Within DFT-r2SCAN, Ti₃CN in P3₁12, No. 151 is found to have a cohesive energy of 6.62 eV/atom and a states at Fermi level of 0.37 per eV per atom.